Computed values

[r2SCAN shifted to the HSE06 gap] Na2Ca2ReO6 (space group C2/m): refractive index extrapolated to infinite wavelength = 1.96, optical permittivity ε_opt = 3.85, n at 589 nm = 1.84, birefringence Δn at long wavelengths = 0.203, birefringence at a wavelength of 589 nm = 0.363, photon energy hν at the 1 per micron onset of direct absorption = 1.73 eV
[r2SCAN] Pt₃BaP₃ (space group Pm3̄n, No. 223): unscreened Drude ħω_p = 4.54 eV, lowest-energy plasmon = 13.89 eV, localized surface plasmon resonance quality factor −ε1/ε2 at 633 nm = 0.19, solar-weighted absorptance of an optically thick sample = 38 %, visible light transmittance of a 10 nm film = 25 %, mean ε2 over 800–2500 nm (interband only, no Drude term) = 23
[r2SCAN] AgPt₂Rh (space group R3̄m, No. 166): reflectance (λ = 450 nm) = 64 %, reflectance (λ = 550 nm) = 72 %, reflectance (λ = 633 nm) = 73 %, reflectance (λ = 650 nm) = 74 %
[r2SCAN+rVV10] PbHCl3 (space group P-1): density-of-states mass of conduction electrons = 2.1 m_0, conduction-band effective DOS at 300 K = 7.4e+19 per cm³, energy difference between the first and second conduction bands = 0.53 eV, hole effective mass = 2.2 m_0, hole DOS effective mass = 3.8 m_0, Nv at 300 K = 1.9e+20 per cm³